Calculations on gaseous Mo(iPrCp)H (name: hydrido(isopropylcyclopentadienyl)molybdenum) with binary-encounter-Bethe (BEB) theory on G0W0 levels//ωB97X-D3(BJ) (remark: not checked against measurements; a ground state's spin is unsure) yield an ionization rate constant K_iz for Maxwellian electrons at T_e = 2 eV of 2.3e-15 m³/s, an ionization rate constant K_iz for Maxwellian electrons at T_e = 3 eV of 1.2e-14 m³/s, an ionization rate constant K_iz for Maxwellian electrons at T_e = 5 eV of 5.5e-14 m³/s and an ionization rate constant K_iz for Maxwellian electrons at T_e = 10 eV of 2.3e-13 m³/s.
With r2SCAN+rVV10, we obtain for the reaction O-In(acac)2* + H2O → O-In(OH)(acac)* + Hacac (co-reactant's ligand exchange; following O-H* + In(acac)3 → O-In(acac)2* + Hacac; the grafted In is bonded to one O and one OH of the surface) on hydroxylated α-cristobalite SiO2(101) (single silanols, 4.9 OH/nm²) (lateral cell size 1.63 nm²) an interatomic In-O distance at the TS for the longer of two bonds that break of 2.31 Å and a lower limit of the transition-state imaginary vibrational frequency of 380 cm-1.
With r2SCAN+rVV10, we obtain for the reaction HfCp(NMe2)3 → Hf(C5H5)(NMe2)2* + NMe2* (dissociative adsorption) on bare monoclinic HfO2(-111) (1.31 nm² cell) (remark: this method missed its lab check on barriers; a higher saddle may lie on the way; the saddle covers only a later part of the step; the saddle covers only part of the step; the saddle may be that of another motion) a reverse activation energy of 0.91 eV.
With HSE, we obtain for a Zn-for-Hf substitution (Zn_Hf) in HfO4Zr (space group #7) (polar orthorhombic phase, Hf and Zr in alternate (001) planes, charge -1, spin 1/2, about C1 symmetry, nucleus: O with 2 Zr at 2.05 to 2.14 Å and 1 Hf at 2.15 Å, 2.77 Å from the atom with the most spin) (remark: this charge is never the stable one) an atomic p spin population ρ_p (PAW sphere) of 0.021 electrons.